First-principles data

compound	symmetry	case	method	result	expt.
Mo₂W₂GeSi₇	P4mm, No. 99	(001) plane strained biaxially by -1.2%	PET-OMat-S (machine-learned potential)	cell volume per atom 13.6 Å³/atom	-
Si2GeO6	C222	+3% biaxial strain in the (100) plane, other dimensions held	GGA-PBEsol	strain energy per atom 19.77 meV atom⁻¹; average in-plane stress (tensile positive) 7.086 GPa	-
MgCs₃Cl₅	I4/mcm, No. 140	-	GGA-PBE	cell volume per atom 38.2 Å³/atom	-
cubic GaAs	-	-	DFT-LDA	compression modulus 73 GPa	bulk modulus 75.5 GPa (300 K, adiabatic)
TaBiSr₂O₆	Pmm2, No. 25	-	revPBE	cell volume per atom 18.1 Å³/atom	-
Ni₂CoFe₃	P4/mmm, No. 123	(001) plane strained biaxially by -1%	SevenNet-0 (machine-learned potential)	cell volume per atom 11.2 Å³/atom	-
SnSb₂Te₄	-	freestanding sheet, under an in-plane biaxial strain of +0.75%	r²SCAN	strain energy per atom 0.828 meV atom⁻¹; average in-plane stress (tensile positive) 0.777 N/m	-
WS₂	-	freestanding sheet, under an in-plane biaxial strain of +3%	GGA-PBE	strain energy per atom 26.27 meV atom⁻¹; average in-plane stress (tensile positive) 4.723 N/m	-